First-principles data

DFT-r2SCAN run on Ba2CdO3 in C2/c finished: density = 6.270 g/cm³, mean distance to the nearest neighbour = 2.311 Å, lattice constant a = 6.127 Å, lattice constant b = 11.78 Å, lattice constant c = 12.80 Å, β of the conventional cell = 94.17 °
DFT-PBEsol run on CmCo2 in Fd-3m (remark: not the ground state) finished: density = 14.08 g/cm³, mean distance to the nearest neighbour = 2.621 Å, lattice constant a = 7.009 Å, mean distance from the Co site to its 6 nearest neighbours = 2.478 Å
DFT-r2SCAN run on BeCdSn2Sb2As2 in Fmm2 finished: density = 5.558 g/cm³, mean distance to the nearest neighbour = 2.473 Å, lattice constant a = 8.666 Å, lattice constant b = 8.676 Å, lattice constant c = 11.96 Å, mean distance from As to its nearest neighbour = 2.280 Å
DFT-r2SCAN run on Ti2Sn3C5 in R3m finished: density = 5.759 g/cm³, mean distance to the nearest neighbour = 2.093 Å, lattice constant a = 3.526 Å, lattice constant c = 41.13 Å, mean distance from the Sn site to its 4 nearest neighbours = 2.176 Å